{"formula": "NbPBr", "sg": "P-6m2", "case": "+1.5% biaxial strain in the (0001) plane", "xc": "PBE+D3(BJ)", "mean atomic volume [Å³/atom]": 19.7}
{"formula": "TiW4", "sg": "C2/m", "case": "-1.5% uniaxial strain along [010]", "xc": "EAM (force field)", "mean atomic volume [Å³/atom]": 16.1}
{"formula": "manganous fluoride (MnF2)", "case": "two-dimensional crystal", "xc": "PBE", "largest single-site spin moment (m_max) [μB]": 4.578}
{"formula": "MoSeTe", "sg": "P-6m2", "case": "-3% biaxial strain in the (0001) plane, other dimensions held", "xc": "rev-vdW-DF2", "average nearest-neighbor distance [Å]": 2.619, "smallest first-neighbour distance of molybdenum [Å]": 2.541, "longest Mo–X distance (X = first-shell neighbor) [Å]": 2.697}
{"formula": "MnNiC2O6", "sg": "R-3", "case": "on the lattice of CoNiC2O6", "xc": "PBE", "net magnetization [Bohr magnetons per atom]": 0.30}
{"formula": "HfZr2N3", "sg": "Cm", "case": "-1.2% uniaxial strain along [001]", "xc": "r2SCAN", "unit-cell edge length a [Å]": 12.28, "lattice parameter b [Å]": 3.178, "c [Å]": 7.659, "ρ [g/cm3]": 9.413, "average nearest-neighbor distance [Å]": 2.256, "smallest first-neighbour distance of nitrogen [Å]": 2.239}
{"formula": "LiBiO3", "sg": "R-3", "xc": "PBEsol", "ρ [g/cm3]": 7.043, "average nearest-neighbor distance [Å]": 2.098, "unit-cell edge length a [Å]": 5.467, "c [Å]": 14.43, "average of the 6 shortest interatomic distances from the Bi site [Å]": 2.130}
{"formula": "V3MoNi8", "sg": "C2/m", "case": "+2.4% shear strain between [001] and [010]", "xc": "PBEsol", "average nearest-neighbor distance [Å]": 2.474, "smallest first-neighbour distance of nickel [Å]": 2.466, "longest Ni–X distance (X = first-shell neighbor) [Å]": 2.576}